{"formula": "low quartz SiO₂(101̄0) with 7.6 vicinal silanols per square nanometre", "case": "etch step (*O)Si(OH)3 + H2O(g) + H2O(g) → *OH + H2O(g) + Si(OH)4(g) (H2O breaking the last Si-O back bond, with a second H2O as the proton's relay; once the site has reacted with 2 H2O), 1.31 nm² surface cell", "xc": "r²SCAN+rVV10", "remark": "other bonds change too", "ZPE(TS) − ZPE(adsorbed reactant) [eV]": -0.02, "ΔE_ZPE of the transition state vs. separated reactants [eV]": 0.22, "zero-point energy correction to the reaction energy from separated reactants to separated products [eV]": 0.00}